α-cristobalite SiO2(101) with 4.9 single silanols per nm², reaction O-AlEt2* + H2O → O-AlEt(OH)* + C2H6 (co-reactant's ligand exchange; following O-H* + AlEt3 → O-AlEt2* + C2H6; the grafted Al is bonded to one O and one OH of the surface), 1.63 nm² cell by r2SCAN+rVV10 -> R(Al-O) in the transition-state geometry, new bond 1.83 Å, R(H-O) in the transition-state geometry, new bond 1.40 Å, R(H-C) in the transition-state geometry, new bond 1.39 Å, transition-state interatomic distance of the O–H bond broken in the reaction, smaller of two values 1.06 Å, transition-state interatomic distance of the O–H bond broken in the reaction, larger of two values 1.26 Å, transition-state interatomic distance of the Al–C bond broken in the reaction 2.10 Å
pristine α-Al₂O₃(0001), etch step (*Br)2(*O)3AlBr → the surface without it + AlBr3(g) (AlBr3 leaving; once the site has reacted with 3 HBr), 1.37 nm² cell by r2SCAN+rVV10 (remark: the saddle covers only part of the step) -> Al-O distance at the transition state (a bond that the reaction breaks, shortest of 3) 1.76 Å, Al-O distance at the transition state (a bond that the reaction breaks, longest of 3) 3.12 Å, Br-Al distance at the transition state (a bond that the reaction breaks, shorter of two) 3.32 Å, Br-Al distance at the transition state (a bond that the reaction breaks, longer of two) 4.18 Å